First-principles data

SrCaIBr3 (Pc) was studied in r²SCAN, where its high-frequency dielectric constant equals 3.37.